First-principles data

Mo₁₁V (Immm)
functional: r2SCAN
cell volume per atom: 15 A^3/atom

CoCu₃In₆ (P3m1)
functional: LDA
average DOS within approximately ±0.4 eV of the Fermi level: 0.330 states/eV per atom